crystal & space group & case & theory & E$_{surf}$ [J/m^2] \\
\hline
SrPtGa$_3$ & I4mm, No. 107 & (100) slab, film thickness 6.5 Å & DFT (PBEsol) & 1.02 \\
PdNiCu2 & R-3m & (10-10) surface, 6.7 Å film & DFT (PBEsol) & 1.98 \\